First-principles data

Q: What does transition-state theory on ωB97M-V//r²SCAN+rVV10 give for the reaction O-H* + LaCp3 → O-La(C5H5)2* + CpH (LaCp3 = tris(cyclopentadienyl)lanthanum) at a full inhibitor layer of (dimethylamino)trimethylsilane (bound by SiMe3(NMe2) + H* → SiC3H9* + C2H7N; 2.5 per nm²) on amorphous HfO2 with 6.7 OH per nm² (1.19 nm² cell, gas at 10 Pa) (remark: not checked against measurements; one patch of a glass that a learned potential made; with estimated vibrations)?
A: The activation energy of the reaction from the adsorbed state, from the local Arrhenius slope at 250 °C is 2.06 eV, the log10 k_fwd (k_fwd in s⁻¹, adsorbed reactant) at 250 °C is -8.3, the log10(k_−1/s⁻¹) for the reverse step at 250 °C is 6.3 and the log10 of the probability of reaction per gas-surface collision at 250 °C is -14.4.